crystal  symmetry  system  theory  mean electron mass [m_e]
BaSrHf2O6  P4/mmm  +2% uniaxial strain along [110], other dimensions held  RPBE  0.51